Simulation summary

When polar orthorhombic (Pca21) ZrO2 with Sc on 3.12% of the cation sites and Cl on 1.56% of the anion sites (stress-free, one quasi-random Zr31ScO63Cl cell) is calculated with r2SCAN+rVV10, the average volume per cation is 34.13 Å^3 and the avg. polar displacement of anions vs. ideal fluorite lattice sites is 0.297 angstrom.